[r²SCAN-L] RuIr3 (space group C2/m), neutral Ru-on-Ir antisite (site 3 of 3), 32-atom cell: density of states within about 0.4 eV of the Fermi energy = 0.941 states/eV per atom
[SevenNet-l3i5 (machine-learned potential)] Mo2NiAl9 (space group P1), neutral Al vacancy (site 5 of 5), 36-atom cell, from the pure elements: ΔE_f = 1.3 eV
[DFT (r2SCAN)] Cd8O5SeTe2 (space group Pmm2): E_form = -0.9 eV atom⁻¹
[SevenNet-0 (machine-learned potential)] Co2Ir2Ru (space group R-3m): minimum optical phonon frequency ω_min at the Γ point (imaginary modes negative) = 44.95 cm⁻¹
[DFT (r2SCAN)] Mo2TiSe6 (space group P3m1): density of states within about 0.4 eV of the Fermi energy = 0.184 states/eV per atom
[DFT (r2SCAN)] ZnCuMg6 (space group I4/mmm): density of states within about 0.2 eV of the Fermi energy = 0.349 states/eV per atom
[DFT (r2SCAN)] InGa3Al2N6 (space group P3m1), neutral N vacancy (site 4 of 6), 36-atom cell, from the pure elements: ΔE_f = 4.5 eV
[DFT (r2SCAN)] AuPt5Ca8 (space group I-4), scandium substitutional on calcium (3-fold site), site fraction 1/16: density of states within about 0.4 eV of the Fermi energy = 0.410 states/eV per atom
[DFT (PBEsol)] AlZn3 (space group I4/mmm), germanium substitutional on aluminum, site fraction 1/8: substitution energy E_sub = 0.3 eV
[DFT (r2SCAN)] Rb2NiCl5 (space group I4mm): modulus of rigidity (Hill average) = 7.43 GPa, VRH Young's modulus = 19.13 GPa, second-order elastic constant C11 = 23.20 GPa, second-order elastic constant C12 = 9.26 GPa, second-order elastic constant C13 = 12.01 GPa, second-order elastic constant C33 = 21.73 GPa
[PET-OMat-S+D3(BJ) (machine-learned potential)] CaSn2S5 (space group Pmmn), sheet, 1 layer: cleaving energy = 0.3 J m⁻²
[HSE12s] GdAgCu4 (space group F-43m): density of states within about 0.4 eV of the Fermi energy = 0.366 states/eV per atom, near-E_F spin polarization = -16.15 %, largest atomic spin magnetic moment = 7.164 μ_B
[WC] LaBaSb (space group I4/mmm): density of states within about 0.4 eV of the Fermi energy = 1.144 states/eV per atom
[DFT-LDA] Al6IrCa (space group P4/mmm): density of states within about 0.4 eV of the Fermi energy = 0.366 states/eV per atom
[hybrid DFT (HSE06)] (110)-oriented RhZrMg2 surface (space group P4mm), 9.2 Å thick film: density of states within about 0.2 eV of the Fermi energy = 0.490 states/eV per atom
[DFT-LDA] In2Al3P4Sb (space group R3m), (11-20) surface, 8.2 Å film: VBM depth below vacuum = 5.2 eV